DFT results

Hf5Mo5Ge6 [P321], Al substituting for Ge (next to 2 Ge, 5 Hf and 4 Mo), 1 in 12 by GGA-PBEsol (remark: doubtful: the average over energy may be far from the value at the Fermi level itself, and can even change the other way) -> average DOS within approximately ±0.4 eV of the Fermi level 0.664 states/eV per atom
Cs3Tl2GaO6 [C2/m, #12] by r²SCAN -> theoretical energy gap 1.52 eV
Cs5F4Cl [C2/m, #12], (110) facet, thickness t = 8.1 Å by r²SCAN -> conduction band minimum below the vacuum level 0.47 eV
Ti3ZnCN [P-3m1, #164] by GGA-PBEsol -> average DOS within approximately ±0.4 eV of the Fermi level 0.480 states/eV per atom
HfTi2SiC4 [P3m1, #156], (11-20) facet, thickness t = 6.7 Å by GGA-PBEsol -> E_surf 1.94 J m⁻²
LaNi2GeN [Cmcm, #63], (100) facet, thickness t = 5.5 Å by SG4 (remark: doubtful: it includes the strain energy of another functional's geometry) -> E_surf 1.81 J m⁻²
Sr2MnO3F [P4/nmm, #129], (100) facet, thickness t = 7.6 Å by HSE12s (remark: not the ground state) -> largest single-site spin moment (m_max) 3.485 μ_B
Cd4S3Se [Pmn21, #31], Pb at the Cd position (site 1 of 3), sublattice concentration 1/16 by HSE -> theoretical largest gap near E_F 1.731 eV, theoretical highest occupied to lowest unoccupied eigenvalue gap 1.731 eV
Ba2Pd3AuSn4 [P-4m2, #115], neutral Sn monovacancy (site 1 of 3), periodic cell with 30 atoms by vdW-DF2 -> average DOS within approximately ±0.4 eV of the Fermi level 0.585 states/eV per atom
Pt3RhAl4 [Im-3m] by SOGGA -> ΔE_f -0.95 eV per atom
CsAgSe4 [P212121], neutral Ag vacancy, 24-atom cell, from the pure elements by PBEsol+D3(BJ) (remark: doubtful: it includes the strain energy of another functional's geometry) -> defect formation enthalpy ΔH_f 0.98 eV
tetragonal rutile VO2, P at the O position, sublattice concentration 1/16 by r²SCAN -> unit-cell edge length a 4.850 Å, cell parameter along the c axis 2.862 Å, average distance from the dopant site to its 3 nearest neighbors 2.337 Å, relative change in volume per atom 13.74 %
VFeSb [P63/mmc, #194] by r²SCAN -> unit-cell edge length a 4.400 Å, cell parameter along the c axis 5.367 Å, theoretical density 8.434 g cm⁻³, mean nearest-neighbor separation 2.588 Å, minimum interatomic distance 2.541 Å
VGaO3 [Cmcm], (010) surface, 6.0 Å film by GGA-PBEsol (remark: not the ground state) -> average DOS within approximately ±0.2 eV of the Fermi level 0.622 states/eV per atom, spin polarization near the Fermi level 99.97 %, largest single-site spin moment (m_max) 1.577 μ_B
MgRuGa2 [P21/c, #14], (010) facet, thickness t = 11.1 Å by PBEsol+DMFT -> long-time d-shell moment in the paramagnet (maximum over sites) 0.173 μ_B, max. instantaneous d moment 1.422 μ_B, quasiparticle mass enhancement 1.098
HfTi5V2N4 [Pm, #6], Mo at the vanadium position (site 1 of 2), doped with 25% molybdenum by HISS+SOC -> average DOS within approximately ±0.4 eV of the Fermi level 0.320 states/eV per atom
KScSe2 [R3m, #160], (11-20) facet, thickness t = 17.7 Å by mBEEF -> conduction band minimum below the vacuum level 2.72 eV
Fe6GaGe [P4/mmm], Si substituting for Ge, 1 in 4 by PET-OMat-S (machine-learned potential) -> ΔE_sub -0.59 eV
HfTi5Rh8In2 [P2/m, #10] by HSE -> average DOS within approximately ±0.4 eV of the Fermi level 0.511 states/eV per atom
SrPO3F [P21/c, #14], (001) facet, thickness t = 3.4 Å by HSE -> theoretical energy gap 6.18 eV
FeNi2O4 [Fd-3m] by PET-OMat-S (machine-learned potential) -> average volume per atom 10.5 Å³/atom
CdHgZn3Se5 [Imm2] by GGA-PBEsol -> theoretical energy gap 0.40 eV
CuNiSbS3 [P212121, #19], (010) facet, thickness t = 11.1 Å by GGA-PBEsol -> E_surf 0.68 J m⁻²
BaMoF6 [R-3m, #166], (11-20) facet, thickness t = 11.2 Å by r2SCAN+D3(BJ)-ATM -> E_surf 0.17 J m⁻²